Calculated properties

rhombohedral Bi₂Te₃; r2SCAN+rVV10; energy barrier for interlayer sliding: 2.91 meV Å⁻²; interlayer sliding barrier (at the harder gap if there are two): 2.91 meV Å⁻²